DFT results

HSE gives a germanium vacancy (V_Ge) near the interface of SiO2 with (001)-oriented Si0.5Ge0.5 biaxially strained to match silicon (2.0 Å into the Si0.5Ge0.5 from interface 2, at a site bonded to 1 Ge + 3 Si) (remark: one site in one model; a metastable level; the defect moves or rebonds away from this site; a nearby site is lower; a lower state of another sort isn't counted; includes a wider rearrangement of the stack; its rebonding leaves an atom further out short of a bond; not converged with the cell's size; this method missed its lab check; includes rebonding) a vertical transition level relative to the valence band maximum of Si0.5Ge0.5, q = -3 → -2 of 0.80 eV and a ΔQ = (Σ mi ΔR_i²)^½ between charge states -2 and -3 of 31.6 amu^½ Å.